Simulation summary

compound	case	functional	remark	result
CH3CH2CH2CH3* → CH3CH2CH2CH2* + H* on Ir(100)	-	r2SCAN+rVV10//rev-vdW-DF2	the same calculation in rev-vdW-DF2 missed its lab check	ETS − EIS, with the adsorbed reactant as initial state 0.34 eV; transition-state energy referenced to the vapour-phase reactant -0.38 eV
NH3(a) → NH2(a) + H(a) on the Rh(211) surface with a preadsorbed chlorine density of 5.6 atoms/nm²	A = 1.07 nm²	RPBE//rev-vdW-DF2	the barrier may be too high, as the path starts above the reactants' lowest state; the layer rearranges into a higher form than its reference, and a lower one may exist	ETS − EIS, with the adsorbed reactant as initial state 1.83 eV; reverse activation barrier from the separately adsorbed products 1.02 eV; change in transition-state energy from the clean surface, with both energies relative to the gas 0.79 eV
hydrogen transfer to the surface (AlH(CH3)2* → Al(CH3)2* + H*) on Al-terminated RuAl(100) with an initial Al adatom density of 14.9 nm⁻²	A = 1.07 nm²	optB88-vdW//rev-vdW-DF2	the same calculation in rev-vdW-DF2 missed its lab check on clean surfaces' barriers; the barrier may be too high, as the path starts above the reactants' lowest state; the layer is metastable	ETS − EIS, with the adsorbed reactant as initial state 0.39 eV; reverse activation barrier from the separately adsorbed products 0.27 eV; transition-state energy referenced to the vapour-phase reactant -1.12 eV; change in transition-state energy from the clean surface, with both energies relative to the gas -0.19 eV
the reaction HCOOH* → HCO* + OH* on Mo(321) precovered with 5.4 I per nm²	1.11 nm² cell	RPBE//rev-vdW-DF2	the layer rearranges into a higher form than its reference, and a lower one may exist; the reactant is unbound in this method, so this means little	ETS − EIS, with the adsorbed reactant as initial state 0.49 eV
CF3C(O)CC(CF3)O* → CF2C(O)CC(CF3)O* + F* on θ-CuAl2(101) (Al/Cu-terminated)	-	rev-vdW-DF2	this method missed its lab check	ETS − EIS, with the adsorbed reactant as initial state 0.22 eV
Ru(0001) surface step CH3CH2I(a) → CH2CH2I(a) + H(a) (1.9 MeCp/nm² preadsorbed)	A = 1.59 nm²	r2SCAN+rVV10//rev-vdW-DF2	the same calculation in rev-vdW-DF2 missed its lab check on clean surfaces' barriers; the saddle is mainly another motion than the bond's breaking; further bonds break past the saddle	ETS − EIS, with the adsorbed reactant as initial state 0.07 eV
Al(CH3)2Cl* → Al(CH3)2* + Cl* step on a NiAl(110) slab with Al/Ni termination and 3.0 Me-amd per nm² already adsorbed	1.64 nm² cell, Me-amd: N,N'-dimethylacetamidinate	RPBE//rev-vdW-DF2	the reactant is unbound in this method, so this means little	ETS − EIS, with the adsorbed reactant as initial state 3.03 eV